First-principles data

Formula, Case, Functional, Remark, Formation energy shift under +2% in-plane biaxial strain on (001) [meV]
B1 tantalum carbide, gold dopant on a tantalum site (Au(Ta)), DFT-PBEsol, a doubtful electronic state; it may have changed its form; not checked against measurements, -369